First-principles data

* Si₂CN₄ [No. 41], Fe_Si: DD-RSH-CAM distance from the Fe atom to its nearest neighbour, N (charge -1) 1.88 Å, displacement of the Fe atom from the lattice site (charge -1) 0.14 Å, distance from the Fe atom to its nearest neighbour, N (charge -2) 1.98 Å, displacement of the Fe atom from the lattice site (charge -2) 0.27 Å
* Al7BN8 [Cm], Fe on Al's site, an ordered alloy, on the 4b site with 4 N neighbours at a mean 1.90 Å: HSE06 hybrid DFT distance from the Fe atom to its nearest neighbour, N (charge +2) 1.73 Å, displacement of the Fe atom from the lattice site (charge +2) 0.11 Å, distance from the Fe atom to its nearest neighbour, N (charge 0) 1.91 Å, displacement of the Fe atom from the lattice site (charge 0) 0.03 Å, distance from the Fe atom to its nearest neighbour, N (charge -1) 2.00 Å, displacement of the Fe atom from the lattice site (charge -1) 0.06 Å